Computed values

Formula; System; Method; Remark; Result
amorphous SiO₂ with 4.1 OH groups/nm²; "C atom (in C4H10AlO; bonded to H, O and 2 C) of the adsorbed product of the step O-H* + AlMe2(OiPr) → O-AlMe(OiPr)* + CH4, coverage 0.69 per nm²"; HSE06 ΔSCF on r²SCAN+rVV10 geometries; "not checked against measurements; one small patch, and a learned potential made the glass; the surface is metastable, as it has a lower form; the product may have lower forms"; chemical shift of the C 1s binding energy against C with H, O and 2 C neighbours in a free dimethylaluminium isopropoxide (DMAI) molecule 0.05 eV
hydroxylated monoclinic HfO2(001), with 7.6 bridging OH per nm²; "C atom (bonded to H, N and C; one of 2 alike) of intact adsorbed pyridine, coverage 0.95 per nm²"; HSE06 ΔSCF on r²SCAN+rVV10 geometries; not checked against measurements; C 1s core-level shift relative to the C bonded to H, N and C in gas-phase pyridine -0.20 eV